Computed values

SnGa3CN3 (space group Pm, no. 6); r2SCAN meta-GGA; direction-averaged hole mass mh (harmonic mean): 0.375 m_0
Cu3PdPt2 (space group P4/mmm, no. 123); r2SCAN+D3(BJ); atomic volume: 13.1 Å³/atom
PbAg2Se2Te (space group Cmc2_1, no. 36); GGA-PBEsol; Debye temperature (elastic): 123.3 K
Ga3NiRu2Zr3 (space group P-62m, no. 189); GGA-PBEsol; N(E) within ~0.2 eV of EF: 0.620 states/eV per atom; Hill shear modulus: 67.41 GPa; E_Hill: 178.0 GPa; c11: 248.7 GPa; c12: 111.3 GPa; c13: 139.3 GPa
PbB2Se2S2 (space group C2, no. 5); TASK; direction-averaged hole mass mh (harmonic mean): 0.575 m_0
Hf2ZrO (space group Cmmm, no. 65); MACE-MPA-0 (machine-learned potential); maximum zone-centre phonon frequency ω_max of the modelled cell: 365.9 cm⁻¹
Cd4SSeTe2 (space group R3m, no. 160), -0.5% biaxial strain in the (0001) plane; DSH+SOC; calculated band gap: 0.88 eV
Zr4GaN2S (space group P-6m2); SevenNet-0 (machine-learned potential) (remark: without LO-TO splitting); top zone-centre optical mode: 416 cm⁻¹
ZrBaSi2O7 (space group C2, no. 5); r2SCAN meta-GGA (remark: doubtful); direction-averaged hole mass mh (harmonic mean): 2.069 m_0
Li5PS (space group P4/mmm, no. 123); r2SCAN+D3(BJ)-ATM; lowest zone-centre optic mode frequency (negative when imaginary): 171.8 cm⁻¹; average ε∞: 5.196; directionally averaged long-wavelength refractive index: 2.280; birefringence (ne − no): -0.017
Sn2NiCuPd (space group P3m1, no. 156); HSE06 hybrid DFT; calculated band gap: 0.00 eV
Ti3SeO5 (space group P31m); r2SCAN+D3(BJ); E_f: -2.83 eV per atom
yuanjiangite (SnAu), -0.5% uniaxial strain along [11-20]; DFT-LDA; calculated band gap: 0.00 eV; vs experiment: unstrained SnAu (B8_1, P63/mmc): band gap = 0 eV (a metal, no gap)
NiGaO3 (space group P63/mmc); r2SCAN meta-GGA; lowest zone-centre optic mode frequency (negative when imaginary): 79.87 cm⁻¹
Ag2PdY3 (space group P-3m1, no. 164), on the lattice of Y3PdZn2; HSE06 hybrid DFT (remark: without LO-TO splitting); top zone-centre optical mode: 161 cm⁻¹
Hg3As2I2 (space group C2/m, no. 12), at 2 GPa; rVV10 (remark: without LO-TO splitting); top zone-centre optical mode: 210 cm⁻¹
InZnY2 (space group Fm-3m, no. 225); r2SCAN meta-GGA; N(E) within ~0.2 eV of EF: 0.637 states/eV per atom; average band velocity magnitude at EF: 3.807 10⁵ m/s
LiGeP (space group P3m1, no. 156); r2SCAN meta-GGA; E_f: -0.34 eV per atom
Hf4CN3 (space group I4/mmm); PET-OMat-S (machine-learned potential); E_f: -1.65 eV per atom
Ti2Se (space group P6_3/mmc, no. 194), -3.6% biaxial strain in the (0001) plane; SevenNet-l3i5 (machine-learned potential); energy difference ΔE with respect to the unstrained lattice: 23.83 meV per atom; mean in-plane stress (negative in compression): -6.140 GPa
ScTlFr2Cl6 (space group Fm-3m, no. 225); GGA-PBEsol; c44: 3.46 GPa; νH: 0.342
CaLa (space group P4/nmm); HSE06 hybrid DFT; calculated band gap: 0.00 eV
ordered Cd0.2Hg0.8S (space group Imm2, no. 44); r2SCAN0; calculated band gap: 1.44 eV
AlPt2TiCa (space group I-4m2, no. 119); MACE-MPA-0 (machine-learned potential); atomic volume: 19.4 Å³/atom